Calculated properties

When rhombohedral CeSnAsN (R-3m, no. 166) is calculated with HSE06, the computed single-layer band gap is 1.56 eV.